DFT results

r²SCAN+rVV10 gives Ni(O2)2F2 [Pca21] a F_vib including zero-point energy at 50 K of 63 meV per atom, a F_vib including zero-point energy at 100 K of 60 meV per atom, a F_vib including zero-point energy at 200 K of 44 meV per atom, a F_vib including zero-point energy at 298 K of 19 meV per atom, a F_vib including zero-point energy at 600 K of -94 meV per atom and a F_vib including zero-point energy at 1000 K of -299 meV per atom.
r²SCAN gives Bi2MgS4 [C2/m] a F_vib including zero-point energy at 50 K of 31 meV per atom, a F_vib including zero-point energy at 100 K of 27 meV per atom, a F_vib including zero-point energy at 200 K of 6 meV per atom, a F_vib including zero-point energy at 298 K of -25 meV per atom, a F_vib including zero-point energy at 600 K of -162 meV per atom and a F_vib including zero-point energy at 1000 K of -404 meV per atom.
r²SCAN gives FeZnCu4Ge2S8 [Amm2] a F_vib including zero-point energy at 50 K of 39 meV per atom, a F_vib including zero-point energy at 100 K of 36 meV per atom, a F_vib including zero-point energy at 200 K of 20 meV per atom, a F_vib including zero-point energy at 298 K of -6 meV per atom, a F_vib including zero-point energy at 600 K of -127 meV per atom and a F_vib including zero-point energy at 1000 K of -346 meV per atom.
r²SCAN gives scheelite-type TcNaO4 a F_vib including zero-point energy at 50 K of 68 meV per atom, a F_vib including zero-point energy at 100 K of 65 meV per atom, a F_vib including zero-point energy at 200 K of 52 meV per atom, a F_vib including zero-point energy at 298 K of 30 meV per atom, a F_vib including zero-point energy at 600 K of -70 meV per atom and a F_vib including zero-point energy at 1000 K of -257 meV per atom.
r²SCAN+rVV10 gives Hg3Te2Br2 [I2_13] a F_vib including zero-point energy at 50 K of 11 meV per atom, a F_vib including zero-point energy at 100 K of 0.0 meV per atom, a F_vib including zero-point energy at 200 K of -39 meV per atom, a F_vib including zero-point energy at 298 K of -90 meV per atom, a F_vib including zero-point energy at 600 K of -291 meV per atom and a F_vib including zero-point energy at 1000 K of -618 meV per atom.
r²SCAN predicts that KC3O5N4H [P-1] has a F_vib including zero-point energy at 50 K of 134 meV per atom, a F_vib including zero-point energy at 100 K of 131 meV per atom, a F_vib including zero-point energy at 200 K of 121 meV per atom, a F_vib including zero-point energy at 298 K of 106 meV per atom, a F_vib including zero-point energy at 600 K of 34 meV per atom and a F_vib including zero-point energy at 1000 K of -106 meV per atom.
r²SCAN gives In2ZnGeN4 [I-42m] a F_vib including zero-point energy at 50 K of 68 meV per atom, a F_vib including zero-point energy at 100 K of 67 meV per atom, a F_vib including zero-point energy at 200 K of 57 meV per atom, a F_vib including zero-point energy at 298 K of 40 meV per atom, a F_vib including zero-point energy at 600 K of -47 meV per atom and a F_vib including zero-point energy at 1000 K of -218 meV per atom.
r²SCAN predicts that Fe2Ba2OS2F2 [I4/mmm] has a F_vib including zero-point energy at 50 K of 36 meV per atom, a F_vib including zero-point energy at 100 K of 32 meV per atom, a F_vib including zero-point energy at 200 K of 16 meV per atom, a F_vib including zero-point energy at 298 K of -12 meV per atom, a F_vib including zero-point energy at 600 K of -137 meV per atom and a F_vib including zero-point energy at 1000 K of -363 meV per atom.
r²SCAN+rVV10 predicts that Mg2Ba3As4 [C2/m] has a F_vib including zero-point energy at 50 K of 25 meV per atom, a F_vib including zero-point energy at 100 K of 19 meV per atom, a F_vib including zero-point energy at 200 K of -5 meV per atom, a F_vib including zero-point energy at 298 K of -41 meV per atom, a F_vib including zero-point energy at 600 K of -193 meV per atom and a F_vib including zero-point energy at 1000 K of -454 meV per atom.
r²SCAN predicts that KLaSiC4N8 [P2_12_12] has a F_vib including zero-point energy at 50 K of 110 meV per atom, a F_vib including zero-point energy at 100 K of 108 meV per atom, a F_vib including zero-point energy at 200 K of 97 meV per atom, a F_vib including zero-point energy at 298 K of 80 meV per atom, a F_vib including zero-point energy at 600 K of -2 meV per atom and a F_vib including zero-point energy at 1000 K of -161 meV per atom.
r²SCAN+rVV10 gives LaRbS2 [R-3m] a F_vib including zero-point energy at 50 K of 26 meV per atom, a F_vib including zero-point energy at 100 K of 21 meV per atom, a F_vib including zero-point energy at 200 K of -1 meV per atom, a F_vib including zero-point energy at 298 K of -35 meV per atom, a F_vib including zero-point energy at 600 K of -181 meV per atom and a F_vib including zero-point energy at 1000 K of -435 meV per atom.
r²SCAN+rVV10 gives ZnTiF6·6H2O [R-3] a F_vib including zero-point energy at 50 K of 177 meV per atom, a F_vib including zero-point energy at 100 K of 175 meV per atom, a F_vib including zero-point energy at 200 K of 166 meV per atom, a F_vib including zero-point energy at 298 K of 152 meV per atom, a F_vib including zero-point energy at 600 K of 80 meV per atom and a F_vib including zero-point energy at 1000 K of -60 meV per atom.
r²SCAN gives YAg2ScO4 [P-3m1] a F_vib including zero-point energy at 50 K of 53 meV per atom, a F_vib including zero-point energy at 100 K of 50 meV per atom, a F_vib including zero-point energy at 200 K of 36 meV per atom, a F_vib including zero-point energy at 298 K of 13 meV per atom, a F_vib including zero-point energy at 600 K of -95 meV per atom and a F_vib including zero-point energy at 1000 K of -295 meV per atom.
r²SCAN+U gives AgNiGaF6 [P-31c] a F_vib including zero-point energy at 50 K of 50 meV per atom, a F_vib including zero-point energy at 100 K of 47 meV per atom, a F_vib including zero-point energy at 200 K of 33 meV per atom, a F_vib including zero-point energy at 298 K of 11 meV per atom, a F_vib including zero-point energy at 600 K of -98 meV per atom and a F_vib including zero-point energy at 1000 K of -299 meV per atom.
r²SCAN predicts that orthorhombic ZnSiN2 has a F_vib including zero-point energy at 50 K of 93 meV per atom, a F_vib including zero-point energy at 100 K of 92 meV per atom, a F_vib including zero-point energy at 200 K of 87 meV per atom, a F_vib including zero-point energy at 298 K of 76 meV per atom, a F_vib including zero-point energy at 600 K of 11 meV per atom and a F_vib including zero-point energy at 1000 K of -125 meV per atom.
r²SCAN+rVV10 gives MoWTe2S2 [P-6m2] a F_vib including zero-point energy at 50 K of 39 meV per atom, a F_vib including zero-point energy at 100 K of 36 meV per atom, a F_vib including zero-point energy at 200 K of 21 meV per atom, a F_vib including zero-point energy at 298 K of -4 meV per atom, a F_vib including zero-point energy at 600 K of -123 meV per atom and a F_vib including zero-point energy at 1000 K of -340 meV per atom.